Task: estimate the r2SCAN+rVV10 result for Li2BaBi2 (space group P4/nmm).
Answer: calculated density 6.79 g/cm^3, decomposition energy (negative if stable) -22 meV/atom, cohesive energy per atom 2.95 eV atom⁻¹ and electronic density of states at the Fermi level N(EF) 0.39 per eV per atom

Q: What does r2SCAN meta-GGA give for B2 PtAl (space group Pm-3m)?
A: The calculated density is 12.79 g/cm^3, the cohesive energy per atom is 5.62 eV atom⁻¹ and the electronic density of states at the Fermi level N(EF) is 0.313 per eV per atom.
Measurements on PtAl (P213) find a density of 12.8 g/cm³ (X-ray).

Q: What does BEEF-vdW give for CdPd12Ti3 (space group P4/mmm, tetragonal)?
A: The calculated density is 10.07 g/cm^3 and the electronic density of states at the Fermi level N(EF) is 0.36 per eV per atom.

Task: estimate the r2SCAN+rVV10 result for AlZnGeAs3 (space group Cm, monoclinic).
Answer: calculated density 4.80 g/cm^3, decomposition energy (negative if stable) 20 meV/atom and cohesive energy per atom 3.44 eV atom⁻¹

Q: What does GGA-PBEsol give for Pt3V2 (space group I4/mmm, tetragonal)?
A: The calculated density is 16.28 g/cm^3, the decomposition energy (negative if stable) is 13 meV/atom and the electronic density of states at the Fermi level N(EF) is 0.66 per eV per atom.

Task: estimate the r2SCAN meta-GGA result for Ti6Si2B (space group P-62m, hexagonal).
Answer: calculated density 4.48 g/cm^3, decomposition energy (negative if stable) -21 meV/atom, cohesive energy per atom 5.53 eV atom⁻¹ and electronic density of states at the Fermi level N(EF) 0.51 per eV per atom

Task: estimate the r2SCAN+rVV10 result for In3PS3 (space group Pmn2_1, orthorhombic).
Answer: calculated density 4.27 g/cm^3, decomposition energy (negative if stable) 59 meV/atom and cohesive energy per atom 3.55 eV atom⁻¹
Measurements on In3PS3 (cubic) find a density of 4.99 g/cm³.

Q: What does DFT-LDA give for Sn2Ta (space group Fddd, orthorhombic)?
A: The calculated density is 10.85 g/cm^3, the decomposition energy (negative if stable) is -47 meV/atom and the electronic density of states at the Fermi level N(EF) is 0.52 per eV per atom.

Q: What does r2SCAN meta-GGA give for CuRbO2 (space group Cmcm, orthorhombic)?
A: The calculated density is 3.87 g/cm^3, the decomposition energy (negative if stable) is -78 meV/atom and the cohesive energy per atom is 3.72 eV atom⁻¹.

Q: What does r2SCAN meta-GGA give for Zr6F (space group P-31m, trigonal) (NM calculation)?
A: The calculated density is 6.43 g/cm^3, the cohesive energy per atom is 5.62 eV atom⁻¹ and the electronic density of states at the Fermi level N(EF) is 0.597 per eV per atom.

Q: What does r2SCAN meta-GGA give for SnCdCu2S4 (space group Pmn2_1, orthorhombic)?
A: The calculated density is 4.76 g/cm^3, the decomposition energy (negative if stable) is 9 meV/atom and the cohesive energy per atom is 3.52 eV atom⁻¹.
Measurements on SnCdCu2S4 (tetragonal, I-42m) find a density of 4.766 g/cm³ (X-ray density).

Task: estimate the r2SCAN meta-GGA result for RhScSb (space group F-43m, cubic).
Answer: calculated density 7.21 g/cm^3, decomposition energy (negative if stable) -99 meV/atom, cohesive energy per atom 5.05 eV atom⁻¹ and electronic density of states at the Fermi level N(EF) 0.86 per eV per atom

Task: estimate the r2SCAN meta-GGA result for Nb24Si48C (space group C222, orthorhombic) (NM calculation).
Answer: calculated density 5.67 g/cm^3, cohesive energy per atom 5.78 eV atom⁻¹ and electronic density of states at the Fermi level N(EF) 0.35 per eV per atom

Q: What does r2SCAN meta-GGA give for Sc4Te2Se (space group R-3m, rhombohedral)?
A: The calculated density is 4.98 g/cm^3, the decomposition energy (negative if stable) is 132 meV/atom, the cohesive energy per atom is 4.50 eV atom⁻¹ and the electronic density of states at the Fermi level N(EF) is 0.78 per eV per atom.

Q: What does r2SCAN meta-GGA give for InCu2La2 (space group P4/mbm, tetragonal)?
A: The calculated density is 7.11 g/cm^3, the decomposition energy (negative if stable) is 7 meV/atom, the cohesive energy per atom is 3.98 eV atom⁻¹ and the electronic density of states at the Fermi level N(EF) is 0.69 per eV per atom.

Task: estimate the r2SCAN meta-GGA result for IrMg4La (space group Pmma, orthorhombic).
Answer: calculated density 5.08 g/cm^3, decomposition energy (negative if stable) 9 meV/atom, cohesive energy per atom 3.32 eV atom⁻¹ and electronic density of states at the Fermi level N(EF) 0.50 per eV per atom

Q: What does r2SCAN+U give for Ba7SnW16O48 (space group Cm)?
A: The calculated density is 7.08 g/cm^3 and the decomposition energy (negative if stable) is 75 meV/atom.

Task: estimate the r2SCAN+D4 result for PtTe2 (space group P-3m1).
Answer: calculated density 9.91 g/cm^3, decomposition energy (negative if stable) -81 meV/atom and electronic density of states at the Fermi level N(EF) 0.40 per eV per atom
In experiments on PtTe2 (P-3m1), the density is 10.16 g/cm³ (moncheite).

Q: What does r2SCAN+rVV10 give for PdAg7 (space group Fm-3m)?
A: The calculated density is 10.78 g/cm^3, the decomposition energy (negative if stable) is -1 meV/atom, the cohesive energy per atom is 3.37 eV atom⁻¹ and the electronic density of states at the Fermi level N(EF) is 0.21 per eV per atom.

Task: estimate the r2SCAN meta-GGA result for Ca2Pd2Bi (space group Immm).
Answer: calculated density 7.09 g/cm^3, cohesive energy per atom 3.72 eV atom⁻¹ and electronic density of states at the Fermi level N(EF) 0.37 per eV per atom

Task: estimate the r2SCAN meta-GGA result for Ni7B3 (space group P63mc).
Answer: calculated density 8.23 g/cm^3, decomposition energy (negative if stable) 15 meV/atom, cohesive energy per atom 5.37 eV atom⁻¹ and electronic density of states at the Fermi level N(EF) 0.48 per eV per atom

Task: estimate the r2SCAN meta-GGA result for Au3AgS2 (space group R-3m, rhombohedral).
Answer: calculated density 8.76 g/cm^3, decomposition energy (negative if stable) 9 meV/atom and cohesive energy per atom 3.30 eV atom⁻¹

Task: estimate the r2SCAN meta-GGA result for Hf3P2 (space group Pnma, orthorhombic).
Answer: calculated density 11.08 g/cm^3, decomposition energy (negative if stable) -26 meV/atom, cohesive energy per atom 6.43 eV atom⁻¹ and electronic density of states at the Fermi level N(EF) 0.41 per eV per atom
In experiments on it, the density is 11.1 g/cm³ (X-ray).

Task: estimate the r2SCAN meta-GGA result for CdLu2O4 (space group Fd-3m, cubic).
Answer: calculated density 8.48 g/cm^3, decomposition energy (negative if stable) 53 meV/atom and cohesive energy per atom 6.03 eV atom⁻¹